DFT results

Si at the Σ19(331)[1-10] STGB in fcc Al, one solute per 0.87 nm² of boundary area by DFT (r2SCAN) (remark: this method missed its lab check) => impurity segregation energy from substitutional solution in bulk aluminum, energetically most favourable site (negative if bound) -0.34 eV